First-principles data

Task: estimate the DFT (r2SCAN) result for Sr3Pt3Al (Cmcm).
Answer: average Bader charge of Sr 1.32 e, average Bader charge of Pt -1.78 e and average Bader charge of Al 1.38 e

Task: estimate the r²SCAN+rVV10 result for Ca2SnBi5 (Cmmm, orthorhombic).
Answer: Ca-3d N(E_F) per eV per Ca atom 0.27, Sn-5s N(E_F) per eV per Sn atom 0.11, Sn-5p N(E_F) per eV per Sn atom 0.49, Bi-6s N(E_F) per eV per Bi atom 0.044 and Bi-6p N(E_F) per eV per Bi atom 0.51

Q: What does DFT (r2SCAN) give for Hf2Ni2Sn (P4/mbm, tetragonal)?
A: The number of electrons in occupied 5p states per Sn atom is 3.0 and the centre of gravity of the occupied Sn 5p states with respect to the Fermi energy is -3.72 eV.

Task: estimate the DFT (r2SCAN) result for Zr2Fe3Al (R-3m, rhombohedral).
Answer: density of states at the Fermi level 0.78 per eV per atom

Q: What does DFT (r2SCAN) give for Cu2Zn3Al (Fddd, orthorhombic)?
A: The Cu-3d N(E_F) per eV per Cu atom is 0.094, the Zn-3d N(E_F) per eV per Zn atom is 0.011 and the Al-3p N(E_F) per eV per Al atom is 0.32.

Task: estimate the DFT (r2SCAN) result for Y3AgAl3Si2 (P-62m).
Answer: mean interband ε″ (800–2500 nm) 30

Task: estimate the r²SCAN+rVV10 result for C28H28Cl6Fe2N4O2S2 (P-1, triclinic).
Answer: number of electrons in occupied 3p states per Cl atom 5.1 and centroid of the occupied Cl 3p PDOS (E_VBM = 0) -4.09 eV

Q: What does DFT (r2SCAN) give for Pt9Ag3B5 (P-62m, hexagonal)?
A: The imaginary dielectric function ε_2 (interband only) at 0.5 eV is 74, the imaginary dielectric function ε_2 (interband only) at 0.75 eV is 39, the imaginary dielectric function ε_2 (interband only) at 1 eV is 34, the imaginary dielectric function ε_2 (interband only) at 1.25 eV is 44, the imaginary dielectric function ε_2 (interband only) at 1.5 eV is 28 and the imaginary dielectric function ε_2 (interband only) at 2 eV is 22.

Task: estimate the DFT (r2SCAN) result for SrPt3Sn2 (P6/mmm, hexagonal).
Answer: unscreened Drude plasma energy 5.47 eV, unscreened plasma energy (minimum over polarisation directions) 3.90 eV, ħω of the lowest plasmon 13.44 eV, LSPR quality factor −ε′/ε″ (λ = 633 nm) 0.55, solar absorptivity of the opaque material 40 % and visible light transmittance of a 10 nm film 40 %

Q: What does DFT (r2SCAN) give for Zr4AuGa3 (Pmm2)?
A: The absorption cross section per unit volume of a small sphere in water from 400 to 700 nm is 17 μm²/μm³ and the absorption cross section per unit volume of a small sphere in water from 700 to 1350 nm is 7.1 μm²/μm³.

Q: What does DFT (r2SCAN) give for eta-Nb3Fe3N (Fd-3m)?
A: The average Bader charge of Nb is 1.00 e, the average Bader charge of Fe is -0.40 e and the average Bader charge of N is -1.79 e.

Task: estimate the DFT (r2SCAN) result for PbPd2O4 (I41/a, tetragonal).
Answer: plasma energy 2.31 eV, rms Fermi velocity ⟨v_F²⟩^(1/2) 2.25 ×10⁵ m/s, ρλ 22.7 ×10⁻¹⁶ Ω m², smallest intraband plasma frequency 1.64 eV, max. plasma freq. 2.58 eV and resistivity–mean free path product along the best axis 18.0 ×10⁻¹⁶ Ω m²

Q: What does DFT (r2SCAN) give for LaRh3Si2 (P6/mmm)?
A: The volume per atom is 16.6 Å^3/atom.

Task: estimate the DFT (r2SCAN) result for Ba2In2Sn2As (C2/m).
Answer: centre of gravity of the occupied Sn 5s states with respect to the Fermi energy -6.80 eV, number of electrons in occupied 5p states per Sn atom 3.0, centre of gravity of the occupied Sn 5p states with respect to the Fermi energy -1.94 eV, number of electrons in occupied 4s states per As atom 1.6, centre of gravity of the occupied As 4s states with respect to the Fermi energy -10.22 eV and number of electrons in occupied 4p states per As atom 4.4

Task: estimate the DFT (r2SCAN) result for NpO(AsO4) (C2/c, monoclinic).
Answer: average Bader charge of Np 2.84 e, average Bader charge of As 2.88 e and average Bader charge of O -1.14 e

Task: estimate the DFT (r2SCAN) result for ErNiB4 (I4/mmm, tetragonal).
Answer: absorption cross section per unit volume of a small sphere in water from 400 to 700 nm 18 μm²/μm³ and absorption cross section per unit volume of a small sphere in water from 700 to 1350 nm 6.2 μm²/μm³

Q: What does r²SCAN+U give for CsBa2Mn2F11 (I4/mmm, tetragonal)?
A: The average Bader charge of Cs is 0.96 e, the average Bader charge of Ba is 1.74 e, the average Bader charge of Mn is 2.02 e and the average Bader charge of F is -0.77 e.

Q: What does DFT (r2SCAN) give for Ca3CuZn8 (R3m, rhombohedral)?
A: The CIE 1976 lightness is 87, the a* (CIELAB colour) is -1, the b* value is -1 and the CIELAB chroma is 1.

Task: estimate the r²SCAN+rVV10 result for C12H10Br2 (C2/c, monoclinic).
Answer: stiffness coefficient c46 -2.5 GPa

Q: What does r²SCAN+rVV10 give for CsRbSnF4 (I4mm, tetragonal)?
A: The energy above the convex hull is 69 meV atom⁻¹, the energy of cohesion is 3.97 eV atom⁻¹, the volumetric mass density is 4.30 g/cm3 and the ΔE_f with SOC is -2.734 eV atom⁻¹.

Task: estimate the r²SCAN+rVV10 shifted to the HSE06 gap result for NaTmBr4 (P2/m, monoclinic) (remark: 4f levels left out).
Answer: photon energy at which the direct absorption coefficient reaches 1 μm⁻¹ 5.26 eV, calculated offset of the absorption onset above the band gap 0.72 eV, photon energy at which the direct absorption coefficient reaches 10 μm⁻¹ 5.83 eV, direct optical absorption coefficient α at λ = 589 nm 0.00 per μm and ideal PCE at 0.5 μm absorber thickness (direct transitions only) 0.0 %

Task: estimate the DFT (r2SCAN) result for ordered Ba0.75Ca0.25B6 (P4/mmm, tetragonal).
Answer: shortest B–B bond length 1.67 Å, NN Ca–B separation 3.08 Å and NN Ba–B separation 3.12 Å

Q: What does r²SCAN+rVV10 give for Cs3RbK2Bi2 (P3m1, trigonal)?
A: The VB1–VB2 splitting is 0.04 eV.

Q: What does r²SCAN+rVV10 shifted to the HSE06 gap give for Rb3BiSc2Se6 (C2/m)?
A: The refractive index extrapolated to infinite wavelength is 2.52, the clamped-ion dielectric permittivity ε(∞) is 6.33, the refractive index at 589 nm is 2.74, the optical birefringence (λ → ∞) is 0.218, the Δn(589 nm) is 0.320 and the Abbe number is 8.3.